First-principles data

crystal & case & theory & remark & log10 of the uptake rate on Si3N4 over that on SiO2 (150 °C) & log10 of the uptake rate on Si3N4 over that on SiO2 (250 °C) & log10 of the uptake rate on Si3N4 over that on SiO2 (350 °C) \\
\hline
amorphous Si$_{3}$N$_{4}$ film surface (4.3 NH$_{2}$/nm² and 4.3 NH/nm²) against amorphous SiO$_{2}$ film surface (4.1 OH/nm²) & initial uptake of dicarbonyl(methylcyclopentadienyl)(nitrosyl)molybdenum with no inhibitor, precursor at 10 Pa & transition-state theory on rev-vdW-DF2//r2SCAN+rVV10 (no better than guessing on published processes) & this method missed its lab check on sticking probabilities; first steps on ideal surfaces, not a film's selectivity; one patch of a glass that a learned potential made; the slab has a lower form; this approach missed its lab check on selectivity & 2.5 & 1.9 & 1.5 \\